First-principles data

BiMnSe3 [P21/m], (100) surface, 12.0 Å film / PBEsol / avg. NN distance rNN: 2.595 Å / geometric slab thickness excluding atomic radii: 10.99 Å / closest atom–atom distance: 2.452 Å